Simulation summary

| compound | system | method | remark | core-level O 1s binding-energy shift (relative to O bonded to C in gaseous hexacarbonylmolybdenum) [eV] | initial-state part of the O 1s shift (relative to O bonded to C in gaseous hexacarbonylmolybdenum) [eV] | final-state (screening) part of the O 1s shift (relative to O bonded to C in gaseous hexacarbonylmolybdenum) [eV] |
|---|---|---|---|---|---|---|
| bare amorphous InGaZnO4 | O atom (bonded to C; one of 5 alike) of intact adsorbed Mo(CO)6, coverage 0.86 per nm² | r²SCAN ΔSCF on r²SCAN+rVV10 geometries | not checked against measurements; one small patch, and a learned potential made the glass | -0.13 | 0.77 | -0.90 |